{"formula": "In6SbAs5", "sg": "P3m1", "case": "-1% uniaxial strain along [0001]", "xc": "r²SCANh", "remark": "doubtful: the run may have ended in a false, metastable or unconverged electronic or spin state", "calculated bandgap [eV]": 0.3}
{"formula": "Hf₂Mo₂C₃", "sg": "R3m, #160", "case": "biaxial ε∥ = +2%, (112̄0) plane", "xc": "GGA-PBE", "N(E) within ~0.2 eV of EF [states/eV per atom]": 0.600, "strain-induced change in total energy [meV per atom]": 12.50, "direction-averaged in-plane stress σip (positive for tension) [GPa]": 7.757}
{"formula": "PbNbAsO₆", "sg": "P312, #149", "xc": "MACE-MPA-0 (machine-learned potential)", "C44 [GPa]": 30.12, "ν_VRH": 0.320, "polycrystalline longitudinal sound velocity [km/s]": 4.892, "polycrystalline transverse sound velocity [km/s]": 2.515, "Debye characteristic temperature from elastic data [K]": 345.1}
{"formula": "Ga₅Al₃P₄As₄", "sg": "Cm, #8", "xc": "SevenNet-l3i5+D3(BJ) (machine-learned potential)", "Hill shear modulus [GPa]": 34.58, "Young's modulus E in the Hill approximation [GPa]": 90.12, "ν_VRH": 0.303, "empirical Vickers hardness estimate [GPa]": 5.222, "polycrystalline longitudinal sound velocity [km/s]": 5.427, "polycrystalline transverse sound velocity [km/s]": 2.885}